DFT results

Task: estimate the HSE06 result for the N–vacancy pair in Si (spin state with total moment 1 μB for defect charge 0 and 0 μB for defect charge -1) (remark: the spin is unsure).
Answer: mass-weighted displacement ΔQ between charge states 0 and -1 4.15 amu^½ Å and maximum displacement of any atom between the q = 0 and q = -1 geometries 0.42 angstrom

Task: estimate the r2SCAN result for an interstitial Ta atom in monoclinic HfO2 (spin state with total moment 1 μB for defect charge +4 and 0 μB for defect charge +3) (remark: the spin is unsure).
Answer: mass-weighted displacement ΔQ between charge states +4 and +3 1.85 amu^½ Å and maximum displacement of any atom between the q = +4 and q = +3 geometries 0.10 angstrom

Q: What does HISS give for Si-site Re in quartz (SiO2) (P3_221) (net spin moment: 4 μB for charge -1, 3 μB for charge -2, metastable defect configuration for charge -2) (remark: the spin is unsure)?
A: The mass-weighted displacement ΔQ between charge states -1 and -2 is 10.62 amu^½ Å and the maximum displacement of any atom between the q = -1 and q = -2 geometries is 0.83 angstrom.

Q: What does HISS give for an interstitial H atom paired with C on the Si site in 4H-SiC (at the k site of Si, total magnetic moment 1 μ_B for q = 0 and 0 μ_B for q = -1)?
A: The mass-weighted displacement ΔQ between charge states 0 and -1 is 1.11 amu^½ Å and the maximum displacement of any atom between the q = 0 and q = -1 geometries is 0.39 angstrom.

Task: estimate the HISS result for an interstitial H atom paired with Si-site P in beta-Si3N4 (P6_3/m) (spin state with total moment 1 μB for defect charge +1 and 0 μB for defect charge 0) (remark: it has rearranged away from the named sites; one charge is never the lowest (negative U)).
Answer: mass-weighted displacement ΔQ between charge states +1 and 0 1.93 amu^½ Å and maximum displacement of any atom between the q = +1 and q = 0 geometries 0.56 angstrom

Q: What does DD-r²SCAN give for an interstitial Ru atom in GaN (spin state with total moment 0 μB for defect charge +2 and 1 μB for defect charge +1) (remark: one charge is never the lowest (negative U))?
A: The mass-weighted displacement ΔQ between charge states +2 and +1 is 2.59 amu^½ Å and the maximum displacement of any atom between the q = +2 and q = +1 geometries is 0.20 angstrom.